DFT results

Compound & Case & Method & Remark & C-I bond length in the transition state (breaking bond) [Å] & Imaginary frequency of the transition state (magnitude, rigid slab) [cm-1] & net QTAIM charge on the adsorbate in the transition state [e] & E$_{ZPE}$(TS) − E$_{ZPE}$(IS) [eV] \\
\hline
the reaction CH3CH2I* → C2H5* + I* on Mo(110) precovered with 2.9 (CH3)3CN per nm² & 1.75 nm² cell & rev-vdW-DF2 & - & 2.84 & 172 & -0.46 & -0.05 \\
dissociation of adsorbed CH$_{3}$CH$_{2}$I to adsorbed C$_{2}$H$_{5}$ and I on Ir(111) with 3.1 preadsorbed acetylacetonate ligands per nm² & 1.61 nm² cell, acac: acetylacetonate & rev-vdW-DF2 & the layer has a lower arrangement that the search missed; the layer rearranges into a higher form than its reference, and a lower one may exist; the search may have missed a lower arrangement of the layer; further bonds break past the saddle & 2.57 & 70 & 0.07 & -0.10 \\